Calculated properties

Calculations on Ca2Ag3Al [P63/mmc] with r2SCAN yield an elastic constant C11 of 110 GPa, an elastic constant C12 of 41.9 GPa, an elastic constant C13 of 38.5 GPa, an elastic constant C33 of 107 GPa and an elastic constant C44 of 25.5 GPa.